The reaction H2(g) + Br* → H* + HBr(g) (exchange with a surface group; the two bonds swap partners) at a surface Si atom on bromine-passivated silicon (001) surface with 2×1 periodicity (cell cross-section 2.36 nm² parallel to the surface) was studied in transition-state theory on HSE06-D3(BJ)//r2SCAN+rVV10 (remark: not checked against measurements), where its log10 of the rate of crossing the barrier in s⁻¹ (from the gas at 1 Torr, per free site, 400 °C) equals -10.6, its log10 of the rate of crossing the barrier in s⁻¹ (from the gas at 1 Torr, per free site, 600 °C) equals -7.2, its log10 of the rate of crossing the barrier in s⁻¹ (from the gas at 1 Torr, per free site, 800 °C) equals -5.1 and its log10 of the rate of crossing the barrier in s⁻¹ (from the gas at 1 Torr, per free site, 1000 °C) equals -3.6. The etch step (*O)3SiCl + HF(g) → (*O)2SiClF + *OH (HF breaking the Si-O back bond) on amorphous SiO2 with 4.1 OH per nm² (at the Si that starts bonded to O at 1.61, O at 1.63, O at 1.64 and Cl at 2.01 Å, whose 1.64 Å bond breaks, 1.45 nm² cell) was studied in transition-state theory on HSE06-D3(BJ)//r2SCAN+rVV10 (remark: r2SCAN+rVV10 missed its lab check on barriers; one patch of a glass that a learned potential made; one site of one small amorphous model; the surface is metastable, as it has a lower form), where its log10 of the rate of crossing the barrier in s⁻¹ (from the gas at 1 Torr, per free site, 25 °C) equals -10.9, its log10 of the rate of crossing the barrier in s⁻¹ (from the gas at 1 Torr, per free site, 250 °C) equals -5.2, its log10 of the rate of crossing the barrier in s⁻¹ (from the gas at 1 Torr, per free site, 600 °C) equals -2.1, its log10 of the rate constant of crossing the barrier in s⁻¹ (from the adsorbed state, 25 °C) equals -10.8, its log10 of the rate constant of crossing the barrier in s⁻¹ (from the adsorbed state, 250 °C) equals -1.0 and its log10 of the rate constant of crossing the barrier in s⁻¹ (from the adsorbed state, 600 °C) equals 4.3. Within transition-state theory on r2SCAN+rVV10, the etch step (*Ge)(*GeH)(*Si)SiF + HF(g) → (*GeH)(*Si)SiF2 + *GeH (HF breaking the Si-Ge back bond) on Si0.5Ge0.5(100)-(2×1), with one H on each dimer atom (at the Si that starts bonded to F at 1.61, Si at 2.36, Ge at 2.39 and Ge at 2.46 Å, whose 2.39 Å bond breaks, 1.22 nm² cell) (remark: this method missed its lab check on barriers; one random arrangement of the alloy) is found to have a log10 of the rate of crossing the barrier in s⁻¹ (from the gas at 1 Torr, per free site, 25 °C) of -13.9, a log10 of the rate of crossing the barrier in s⁻¹ (from the gas at 1 Torr, per free site, 250 °C) of -6.7, a log10 of the rate of crossing the barrier in s⁻¹ (from the gas at 1 Torr, per free site, 600 °C) of -2.7, a log10 of the rate constant of crossing the barrier in s⁻¹ (from the adsorbed state, 25 °C) of -10.5, a log10 of the rate constant of crossing the barrier in s⁻¹ (from the adsorbed state, 250 °C) of -0.8 and a log10 of the rate constant of crossing the barrier in s⁻¹ (from the adsorbed state, 600 °C) of 4.4.